orthorhombic AgS3ScSn [Cmc21, orthorhombic] by r2SCAN+rVV10 → electron effective mass 0.48 m₀
Y4Si3GeO14 [Pm] by DFT (PBEsol) → electron effective mass 0.57 m₀
trigonal S4Se4Sn3Ti [P3m1, trigonal] by HSE06+D3(BJ) → electron effective mass 0.59 m₀
Al3AsSb2 [P3m1] by DFT-LDA → electron effective mass 0.10 m₀
orthorhombic Cd3MgSeTe3 [Amm2, orthorhombic] by optPBE-vdW → electron effective mass 0.07 m₀
Te4Sb3AsBr4 [Cm] by DFT-LDA (remark: doubtful) → electron effective mass 0.21 m₀
orthorhombic O3SrZn2 [Immm, orthorhombic] by AK13 → electron effective mass 0.37 m₀
monoclinic Br3ClKRbTl2 [Pm, monoclinic] by r2SCAN meta-GGA → electron effective mass 0.46 m₀
monoclinic Be2Ge2P3Sb [C2, monoclinic] by HSE06 hybrid DFT → electron effective mass 0.32 m₀
In2Te5 [C2/m] by DFT-LDA → electron effective mass 0.28 m₀
tetragonal Ca2LiPSe [P4/mmm, tetragonal] by LAK → electron effective mass 0.27 m₀
tetragonal LaLiS8Y4 [I-4, tetragonal] by DFT (PBEsol) → electron effective mass 0.53 m₀
CaAu2SiSTe3 [Cm] by r2SCAN+D3(BJ)-ATM → electron effective mass 0.16 m₀
Na3Tl2Br5 [C2/m] by HSEsol (remark: doubtful) → electron effective mass 0.76 m₀
trigonal Br6RuZr [P31m, trigonal] by TM → electron effective mass 1.79 m₀
orthorhombic CaO4Se [Pmn21, orthorhombic] by DFT (PBEsol) → electron effective mass 0.60 m₀
triclinic AlF6KSn [P1, triclinic] by AM05 (remark: doubtful) → electron effective mass 0.75 m₀
orthorhombic Cu2S2SeSi [Imm2, orthorhombic] by r2SCAN meta-GGA → electron effective mass 0.33 m₀
monoclinic In2S5SeY2 [Cm, monoclinic] by rVV10 → electron effective mass 0.19 m₀
tetragonal Au2Cl4Zn [I-4, tetragonal] by WC → electron effective mass 0.28 m₀
orthorhombic O4STe [Ima2, orthorhombic] by r2SCAN meta-GGA → electron effective mass 0.65 m₀
orthorhombic B2CaS4 [Cccm, orthorhombic] by DFT (PBEsol) → electron effective mass 0.59 m₀
trigonal BaO8Sb2Sn [P-3m1, trigonal] by PBEsol+D3(BJ) → electron effective mass 0.34 m₀
NaLi3Sn2O6 [P1] by DFT (PBEsol) → electron effective mass 0.42 m₀